Simulation summary

With HSE06 ΔSCF on r²SCAN+rVV10 geometries, we obtain for a surface Ga atom (bonded to 3 O, and to F of the adsorbate; 1.2 Å below the adsorbate-free surface's top heavy atom) beside intact adsorbed WF6 on pristine surface of amorphous InGaZnO₄ (θ = 0.86 nm⁻²) (remark: its lab check passed, but had no case like this; one small patch, and a learned potential made the glass; partly dissociated, with a bond stretched by over 18%; its calibration, in a metal, may not carry over; a bond of the surface opens) a core-level Ga 2p3/2 binding energy (from the vacuum level of the adsorbate-free surface, calibrated to one measured line) of 1124.30 eV.
Calculations on GaN(0001) with 0.75 Cl per top-layer Ga atom with HSE06 ΔSCF on r²SCAN+rVV10 geometries (remark: its lab check passed, but had no case like this; the slab has an unscreened polarization field; its calibration, in a metal, may not carry over) yield a core-level Ga 2p3/2 binding energy (interior line, about 6 Å deep, from the vacuum level, calibrated to one measured line) of 1123.59 eV.